transition-state theory on rev-vdW-DF2//r2SCAN+rVV10 predicts that the reaction O-Ru(EtCp)* + O3 → O-Ru(EtCpO3)* (oxidant's insertion; following O-H* + Ru(EtCp)(dmpd) → O-Ru(EtCp)* + Hdmpd; the grafted Ru is bonded to one O and one OH of the surface; dmpd = 2,4-dimethylpentadienyl) on alpha-cristobalite SiO2 (101) surface, single silanol coverage 4.9 /nm² (slab model with a 1.63 nm² lateral cell) (remark: not checked against measurements; a spin crossing wasn't calculated; its electronic state is in doubt; one determinant describes ozone poorly) has a log10(rate/s⁻¹) per free site from the gas at 1 Torr, 200 °C of 3.4, a log10(rate/s⁻¹) per free site from the gas at 1 Torr, 300 °C of 3.2 and a log10(rate/s⁻¹) per free site from the gas at 1 Torr, 400 °C of 3.0. transition-state theory on RPBE//r2SCAN+rVV10 predicts that the etch step (*O)2(*SiH)SiH + HCl(g) → (*O)(*SiH)SiHCl + *OH (HCl breaking the Si-O back bond; O inserted in two of its back bonds) on H-terminated Si(100)-(2×1) (one H per dimer atom) (simulation box with 1.18 nm² in-plane area) (remark: r2SCAN+rVV10 missed its lab check on barriers) has a log10(r/s⁻¹) for barrier crossing per vacant site from the gas at 1 Torr and 25 °C of -12.1, a log10(r/s⁻¹) for barrier crossing per vacant site from the gas at 1 Torr and 250 °C of -5.9 and a log10(r/s⁻¹) for barrier crossing per vacant site from the gas at 1 Torr and 600 °C of -2.6.